DFT results

formula; case; theory; remark; Ru 3d5/2 XPS peak position on a Fermi-referenced binding-energy scale calibrated with one measured line [eV]; Ru 3d5/2 binding energy shift relative to the substrate peak [eV]; Ru 3d5/2 core-level shift excluding final-state screening, relative to the same line of the substrate [eV]; final-state contribution to the Ru 3d5/2 core-level shift relative to the substrate peak [eV]
adsorbate-free Ru (0001) facet; "surface Ru atom (bonded to H and 9 Ru; level with the adsorbate-free surface's top heavy atom) beside reacted Hf(MeCp)2Me(OMe) (split into C13H17HfO (on Ru) and CH3 (on Ru)), adsorbate coverage of 0.63 per nm²"; r2SCAN ΔSCF on r2SCAN+rVV10 geometries; "its lab check passed, but had no case like this; other products may be lower"; 279.67; -0.33; -0.27; -0.06